| crystal | symmetry | system | functional | remark | result |
|---|---|---|---|---|---|
| Al₂Pt₅Sc | I4/mmm | in the YPt₅Al₂ lattice | DFT (PBEsol) | - | computed E_gap 0.0 eV |
| Ca₂PH | P3̄m1 | - | hybrid DFT (HSE06) | - | softest optical mode frequency at q = 0 (negative if unstable) -472.3 cm-1 |
| ordered Zr₀.₅Ti₀.₅S₂ | Imma | - | WC | doubtful: the cell and its end members may not have kept one structure | energy relative to the composition-weighted average of TiS₂ and ZrS₂ in their Fd3̄m forms 10.66 meV per atom |
| wolframite-type scandium tantalate | P2/c | uniaxially strained by +2% along [100] | revPBE0+SOC | - | computed E_gap 6.6 eV |